DFT results

At the r²SCAN+rVV10 level, PbAs (C2/m) shows a shortest Pb nearest-neighbor distance of 2.776 Å.